First-principles data

According to hybrid DFT (HSE06), a S vacancy in SrCa5S6 (space group C2/m) (crystallographic position 8j, x/a = 0.24, y/b = 0.33, z/c = 0.75) (remark: further charges may be stable) has a transition level ε(+2/+1) measured from the VBM of 1.79 eV, a transition level ε(+2/+1) measured down from the CBM of 1.64 eV, a transition level ε(+1/0) measured from the VBM of 2.84 eV and a transition level ε(+1/0) measured down from the CBM of 0.58 eV.